| Formula | Space group | Case | Theory | Third- to second-order force ratio F_3/F_2 in percent at classical thermal displacements | Four-phonon percentage of the total scattering rate of heat-carrying phonons | Percentage contribution of tunneling to thermal conductivity |
|---|---|---|---|---|---|---|
| Hf5Si3 | P63/mcm | at 600 K | DFT-r2SCAN | 17 | 13 | 1 |
| MoTeSe | R3m | temperature: 600 K | r2SCAN+rVV10 | 18 | 5 | 0.00 |
| monoclinic Ba2MgSi2O7 | - | temperature: 300 K | DFT-r2SCAN | 15 | 5 | 11 |
| GaAl2CrS6 | C2/c | temperature: 600 K | DFT-r2SCAN | 24 | 15 | 18 |